triclinic Ca-Au-Sn compound Ca3Au8Sn3 in P-1, #2, neutral O interstitial, supercell of 28 atoms
functional: DFT (r2SCAN)
density of states within about 0.4 eV of the Fermi level: 0.339 states/eV per atom

cubic nickel germanide (NiGe2) in Fm-3m, #225
functional: DFT (r2SCAN)
formation energy: -0.1 eV per atom

rhombohedral barium magnesium gold silicide (Ba2MgAu6Si) in R-3m, #166, (11-20)-oriented surface, t_film = 10.1 Å
functional: DFT (r2SCAN)
mean distance to the nearest neighbour: 2.675 Å
distance between the film's outermost nuclei: 9.479 Å
shortest distance between two atoms: 2.406 Å

Zr2VTe4 in C2/m
functional: DFT (r2SCAN)
density of states within about 0.2 eV of the Fermi level: 0.452 states/eV per atom
spin polarisation near the Fermi level: -0.58 %
largest spin moment on one atom: 2.364 μB

monoclinic barium platinum arsenide (Ba6PtAs2) in C2/m, #12
functional: DFT (PBEsol)
remark: without LO-TO splitting
highest zone-center phonon: 147 cm⁻¹

Cu2InAlTe4 in I-4
functional: PET-OMat-S (machine-learned potential)
elastic constant C44: 27.03 GPa
Poisson's ratio (Hill average): 0.309
longitudinal speed of sound in a polycrystal: 3.639 km/s
transverse speed of sound in a polycrystal: 1.914 km/s
elastic Debye temperature: 206.1 K

tetragonal Sr2PtNSb in P4/mmm, #123, substitutional In impurity at the Sb site, 1 out of 6
functional: optB88-vdW
density of states within about 0.4 eV of the Fermi level: 0.339 states/eV per atom

monoclinic In2Ga6N7Sb in Pm, #6, neutral Ga on the In site (2-fold site), 32-atom cell, chemical potentials of the pure elements
functional: DFT (r2SCAN)
formation energy: -0.2 eV